Simulation summary

r2SCAN meta-GGA gives Ca5CrSe6 (C2/m) a volume of 25.1 Å³ per atom. GGA-PBEsol gives tetragonal Ga2CuTe4 (P-42m, #111) a volume of 28.4 Å³ per atom. PET-MAD-S 1.6 (machine-learned potential) gives monoclinic Al3Cu2CoTaScLi (Pm, #6) ((001) plane strained biaxially by +0.8%) a volume of 15.2 Å³ per atom. r2SCAN meta-GGA gives orthorhombic Cu2Ba3O5 (Immm, #71) a volume of 16.2 Å³ per atom. HSE06 hybrid DFT gives monoclinic Na2BaGeSSe3 (Cm, #8) ((001) plane strained biaxially by +1%) a volume of 27.8 Å³ per atom. r2SCAN+SOC predicts that trigonal ordered Hf0.5Ti2.5C2 (P3m1, #156) (4 GPa) has a volume of 12.4 Å³ per atom. GFN1-xTB (tight binding) predicts that tetragonal CdPb4Te5 (I4/mmm, #139) has a volume of 30.0 Å³ per atom. PET-MAD-S 1.6 (machine-learned potential) gives orthorhombic Zn2Sn5Se3Te4 (Imm2, #44) a volume of 28.7 Å³ per atom. GAM predicts that monoclinic ordered Sn0.2Ge0.8Se (C2/m, #12) (uniaxial strain ε = +1% along [100]) has a volume of 26.7 Å³ per atom. GGA-PBEsol predicts that orthorhombic ordered Au2Al0.5Ga0.5 (Pmc21, #26) has a volume of 16.5 Å³ per atom. HSE06 hybrid DFT gives monoclinic ordered Mg0.25Zn0.75Se0.125S0.125Te0.75 (Cm, #8) a volume of 27.9 Å³ per atom. PBEsol+D3(BJ) gives orthorhombic SnHgLi2S2Te2 (Fmm2, #42) a volume of 25.4 Å³ per atom.